Simulation summary

We ran DFT (r2SCAN) on a-Ga-Zn-O (Ga:Zn = 5:1) containing an O_i defect (site hosting a peroxo group at defect charge 0, one O having Ga and Zn neighbors at 2.00 and 2.32 Å respectively, its partner two Ga at 1.89 and 1.93 Å) (remark: a learned potential made the glass; not checked against measurements, and a related check on crystals missed; a single hole may be bound too weakly; one site in one model) and found that its effective Hubbard correlation energy U of the defect is -0.23 eV.